First-principles data

Formula; Space group; Case; Functional; Remark; Result
Hf5 K4 O12; P-3m1; neutral O monovacancy (3-fold site), 42-atom host supercell, chemical potentials taken from the elemental phases; r2SCAN+D3(BJ); -; formation energy 6.8 eV
Mn1 S4 Ti1; P2/m; 2D slab, 1-layer-thick film; PBEsol+DMFT; -; calculated E_g 0.0 eV
Ce1 Pt1 Si1(1 0 0); I41md; film thickness 10.2 Å; DFT-PBEsol; -; work function 3.7 eV
As4 Fe1(0 0 1); C2/m; film thickness 4.6 Å; rev-vdW-DF2; -; "density of states within about 0.2 eV of the Fermi energy 0.571 states/eV per atom; near-E_F spin polarization -42.53 %; maximum atom-resolved spin moment 0.878 μB"
HfGe2; P6222; (0001) surface, 7.0 Å film; HSEsol; -; work function 3.8 eV
Au1 La3 S6(1 1 0); P-1; film thickness 14.2 Å; DFT-PBEsol; doubtful: the cells may differ in a second way, such as a distortion that only some of them made, so their differences needn't come from the stated change; surface energy γ 0.6 J/m²
wurtzite AlAs; P63mc; (11-20) surface, 6.0 Å film; DFT-PBEsol; -; surface energy γ 0.8 J/m²
O8 U3(10-10); P-62m; film thickness 5.9 Å; DFT-PBEsol; -; total magnetic moment per atom 0.2 μ_B/atom